Computed values

Crystal; Space group; Case; Theory; Result
Cu₂CdSiTe₂S₂; C2, no. 5; at 300 K; DFT (r2SCAN); "phonon thermal conductivity 3.7 W/mK; monoisotopic lattice thermal conductivity 3.8 W/mK; κL at 100 nm grain size 1.7 W/mK; lattice component of thermal diffusivity 2.3 mm²/s; CV 1.65 MJ/(m³ K); anharmonic phonon line width in % of frequency (heat-capacity-weighted average) 2.7"
CaBi₂O₆; P4₂/mnm, no. 136; at 600 K; DFT (r2SCAN); "lattice thermal conductivity along the a axis 4.1 W/mK; lattice thermal conductivity κl in the b direction 4.1 W/mK; κ_lat (c axis) 3.9 W/mK"
manganese bismuth telluride; R3̄m, no. 166; at 300 K; r²SCAN+rVV10; "phonon thermal conductivity 1.4 W/mK; monoisotopic lattice thermal conductivity 1.4 W/mK; κL at 100 nm grain size 1.1 W/mK; lattice component of thermal diffusivity 1.1 mm²/s; CV 1.27 MJ/(m³ K); anharmonic phonon line width in % of frequency (heat-capacity-weighted average) 2.9"
MgIrO4; Pnc2; at 600 K; DFT (r2SCAN); "lattice thermal conductivity along the a axis 5.8 W/mK; lattice thermal conductivity κl in the b direction 8.8 W/mK; κ_lat (c axis) 13 W/mK"